DFT results

PdInTe4 (C2/c) (orbitals: In Pd Te) was studied in r2SCAN+rVV10, where its monolayer ionization potential equals 5.29 eV, its work function difference ΔΦ between the two faces of a free-standing layer equals 0.00 eV, its calculated bulk-to-monolayer band-gap widening equals 0.00 eV, its net magnetic moment per unit area of a freestanding monolayer equals 0 μB per nm² and its layer exfoliation energy equals 34.7 meV Å⁻².
Cu16Al16Si4O41 (P1) was studied in r2SCAN+U+rVV10, where its monolayer ionization potential equals 6.89 eV, its work function difference ΔΦ between the two faces of a free-standing layer equals 0.26 eV, its calculated bulk-to-monolayer band-gap widening equals 0.00 eV, its net magnetic moment per unit area of a freestanding monolayer equals 9.4 μB per nm² and its layer exfoliation energy equals 17.3 meV Å⁻².
Within optB88-vdW, 3R-tantalum(IV) sulfide (R3m) is found to have a monolayer ionization potential of 6.16 eV, a work function difference ΔΦ between the two faces of a free-standing layer of 0.00 eV, a calculated bulk-to-monolayer band-gap widening of 0.00 eV, a net magnetic moment per unit area of a freestanding monolayer of 0 μB per nm² and a layer exfoliation energy of 25.8 meV Å⁻².